KCrAs (space group P4/nmm, tetragonal)
functional: DFT (PBEsol)
ΔH$_{f}$: -0.19 eV per atom